DFT results

## RuNi (R-3m, no. 166), (11-20) slab, film 7.8 angstroms in thickness
r²SCAN results
⟨dNN⟩: 2.471 Å
geometric slab thickness excluding atomic radii: 6.208 Å
shortest interatomic distance: 2.446 Å

## InGa2Te3, two-dimensional crystal
HSE03 results
calculated bandgap energy: 2.01 eV

## Si4C3Sn (P3m1)
GFN1-xTB (tight binding) results
atomic volume: 14.1 Å³ per atom

## BiSbIBr5, two-dimensional crystal
PBE results
remark: doubtful: the cell and its end members may not have kept one structure
E_mix (reference: BiSbI6 and BiSbBr6 sheets of the same type): 1.116 meV per atom